Computed values

B2GP-PLYP-D3(BJ)//ωB97X-D3(BJ) run on Co(CO)₂ → Co(CO) + CO (gas phase) (remark: not checked against measurements; the double hybrid and the other functionals disagree; spin-contaminated) finished: BDE at 0 K = 2.83 eV